When a pair made of a Ca atom occupying a Hf lattice site and a N atom occupying an O lattice site in monoclinic hafnium(IV) oxide in P21/c (charge +1, spin 1, on the O site with 3 Hf at a mean 2.08 Å, about C1 symmetry, nucleus: N with 1 O at 1.26 Å, 2 Hf at 2.30 to 2.93 Å and 1 Ca at 2.37 Å, part of the defect and with the most spin) is calculated with hybrid DFT (HSE06), the ¹⁴N HFC principal value Aii (lowest in magnitude) is -13.4 MHz, the principal component of A(¹⁴N) with the second-largest magnitude is 39.4 MHz, the A(¹⁴N) principal value (largest in magnitude) is 48.6 MHz and the core-polarization correction to the ¹⁴N Fermi-contact hyperfine coupling is -36.6 MHz.
When the reaction AlH(CH3)2* → Al(CH3)2* + H* on Al-terminated γ-TiAl(110) precovered with 7.3 I per nm² (slab cell with a surface area of 1.37 nm²) is calculated with optB88-vdW//rev-vdW-DF2 (remark: this method puts whole depositions too far uphill; the surface itself rearranges; the layer rearranges into a lower form than its reference; an adsorbed state may be short-lived; the layer has a lower arrangement that the search missed; the search may have missed a lower arrangement of the layer; may include a further rebuilding of the surface), the reaction energy with each species adsorbed separately is -0.72 eV.
When an O atom (bonded to 1 In and 3 Zn; 3.09 Å from the defect) at interstitial H (charge -1; as a hydroxyl; nearest metals Zn at 2.5 Å, Zn at 2.5 Å, Zn at 2.5 Å, Zn at 2.6 Å and Zn at 3.1 Å) in a-InZnO (In:Zn = 1:5) is calculated with HSE06 on r2SCAN geometries (remark: such values missed their lab check; a learned potential made the glass; it may ionize in a larger cell; metals trap two of the electrons, and in HSE06 such forms are almost never as stable as charge +1), the ¹⁷O quadrupolar coupling constant C_Q is 5.34 MHz.
When Ge on Al's site next to a vacancy of N in wurtzite AlN in P63mc (net spin 1 μB at charge -1 and 0 μB at charge -2, in a metastable form at charge -1) is calculated with DD-r2SCAN (remark: one charge is never the lowest (negative U)), the mass-weighted lattice relaxation ΔQ between the -1 and -2 charge states is 3.11 amu^½ Å and the max. atomic displacement, -1/-2 is 0.29 Å.
When a bilayer of PtSSe (Se-Pt-S from the bottom) on H-MoTe2 midway between AbA BaC and AbA CbA stacking (stacking listed bottom to top, anions in uppercase, layers strained to a common in-plane lattice constant) is calculated with HSE06-D3(BJ) on r2SCAN+rVV10 geometries (remark: not checked against measurements), the potential step ΔV (upper minus lower vacuum) is -849.8 mV.
When a Cr atom occupying a Ti lattice site in anatase (titanium(IV) oxide) (charge +2, spin 1, about Cs symmetry, nucleus: O with 3 Ti at 1.92 to 1.99 Å, 4.35 Å from the atom with the most spin, mean of 2 alike) is calculated with hybrid DFT (HSE06) (remark: a lower, rearranged state exists; the ground state is unsure), the PAW-sphere p spin population of the atom is 0.025 electrons.
We ran rev-vdW-DF2 on the reaction CCHCHCHCC* → CCHCHCHC* + C* on Si-terminated TiSi(210) (axes b < c < a) (remark: not checked against measurements; the surface itself rearranges) and found that its reaction energy with each species adsorbed separately is 0.68 eV.
When a C atom (in C6H5S; bonded to H and 2 C; one of 5 alike) of reacted PhSH (split into C6H5S (on Zr) and H (on O)) on hydroxylated monoclinic ZrO2 (-111) facet with 4.5 μ-OH groups per nm² (adsorption density 0.75 nm⁻²) is calculated with HSE06 ΔSCF on r2SCAN+rVV10 geometries (remark: not checked against measurements; other products may be lower), the core-level C 1s binding-energy shift (relative to C bonded to H and 2 C in gaseous PhSH, a mean over 5 such atoms) is -1.39 eV.
We ran binary-encounter-Bethe (BEB) theory on Hartree-Fock orbitals with an ωB97M-V threshold on gaseous Si(NMe2)2(OEt) (name: bis(dimethylamido)(ethoxo)silicon) (remark: this method missed its lab check) and found that its total electron-impact ionization cross section at the peak is 25.0 Å².
When an O atom (bonded to 2 In and 2 Zn; 3.32 Å from the defect) at an O vacancy (charge 0; the missing O was bonded to 2 In and 2 Zn; nearest metals Zn at 1.7 Å, In at 1.8 Å, In at 2.1 Å, Zn at 2.3 Å and Zn at 3.0 Å) in a-InZnO (In:Zn = 1:1) is calculated with DFT (r2SCAN) (remark: such values missed their lab check; a learned potential made the glass), the ¹⁷O quadrupolar coupling constant C_Q is -1.39 MHz and the electric-field-gradient (EFG) asymmetry η is 0.80.
When the gas-phase protolysis Ti(CH3)2Cp2 + HCl → Ti(CH3)2CpCl + CpH is calculated with PBE0-D3(BJ)//ωB97X-D3(BJ) (remark: the same calculation in ωB97M-V missed its lab check on activation energies; a lower saddle may exist), the enthalpy of activation at 298 K (singlet pathway, from separated reactants) is 124.9 kJ/mol.
When vacancy-assisted Ga migration in V2N (divanadium nitride) in P-31m (V-site substitutional–vacancy pair, vacancy also on the V site) is calculated with DFT (r2SCAN), the gallium Bader net charge in the minimum-energy state is 0.12 e, the μ(Ga) in the lowest-energy state is 0 μ_B, the relaxation volume in the lowest-energy state is 1.3 Å^3, the closest Ga-N contact in the lowest-energy structure is 1.95 Å and the closest Ga-V contact in the lowest-energy structure is 2.41 Å.